DFT results

formula & space group & case & theory & remark & specific surface energy [J m⁻²] \\
\hline
CrAl$_{12}$ & Im$\bar{3}$ & (001) facet, 7.5 Å thick film & MACE-MPA-0 (machine-learned potential) & - & 1.14 \\
SrMg2P2 & P-3m1 & (11-20) surface, 6.4 Å film & r2SCAN & - & 1.00 \\
Mn2FeGa & Fm-3m & (110) surface, 8.2 Å film & rVV10 & doubtful: it includes the strain energy of another functional's geometry & 2.13 \\
CeCuOTe & P4/nmm & (101) facet, 11.1 Å thick film & optPBE-vdW & doubtful: it includes the strain energy of another functional's geometry & 0.73 \\
BaZnTiSe$_{4}$ & P4/nbm & (100) facet, 16.3 Å thick film & PBEsol & - & 0.23 \\
Sc$_{4}$AsTe$_{4}$ & C2/m & (010) facet, 8.0 Å thick film & PBEsol & - & 0.86 \\
wolframite-type MgMoO4 & P2/c & (010) surface, 17.1 Å film & mBEEF & doubtful: it includes the strain energy of another functional's geometry & 0.46 \\
Zn2Ge3O8 & C2/m & (100) surface, 9.6 Å film & PBEsol & - & 0.48 \\
Co3Ga2Ge2 & Immm & (100) surface, 3.9 Å film & PBEsol & - & 1.44 \\
BaPtAl$_{2}$ & R3m & (11$\bar{2}$0) facet, 8.7 Å thick film & rMS-RPBEl & doubtful: it includes the strain energy of another functional's geometry & 0.78 \\
Au$_{4}$Sn$_{2}$Bi$_{3}$ & C2/m & (010) facet, 4.2 Å thick film & PET-OMat-S (machine-learned potential) & - & 0.34 \\
TiV$_{2}$Mn & Immm & (100) facet, 7.3 Å thick film & SevenNet-0 (machine-learned potential) & - & 2.67 \\
potassium metathioborate & R$\bar{3}$c & (10$\bar{1}$1) facet, 10.7 Å thick film & BEEF-vdW & doubtful: it includes the strain energy of another functional's geometry & 0.25 \\
La$_{3}$P$_{2}$S & P$\bar{3}$m1 & (11$\bar{2}$0) facet, 4.2 Å thick film & TM & doubtful: it includes the strain energy of another functional's geometry & 1.17 \\
Sc$_{2}$CoGa & Fm$\bar{3}$m & (110) facet, 4.5 Å thick film & HSE06 & not the ground state; doubtful: it includes the strain energy of another functional's geometry & 1.75 \\
SrMgPt$_{2}$Si$_{2}$ & P$\bar{3}$m1 & (10$\bar{1}$0) facet, 11.0 Å thick film & r2SCAN & - & 1.49 \\